First-principles data

Formula; Case; Method; Lowest zone-centre optic mode frequency (negative when imaginary) [1/cm]
hexagonal WSi₂; -2% equibiaxial strain in (11-20); GGA-PBEsol; 158.7